First-principles data

Formula; Symmetry; Case; Functional; Result
Ti2Pt3Se10; P-3m1; -0.5% biaxial strain in the (11-20) plane; PBE+D3(BJ); out-of-plane strain normal to (112̄0) 0.262 %
hexagonal Sr₃CrN₃; P6₃/m; +2% uniaxial strain along [1-100]; PET-OMat-S (machine-learned potential); atomic volume 20.5 Å3/atom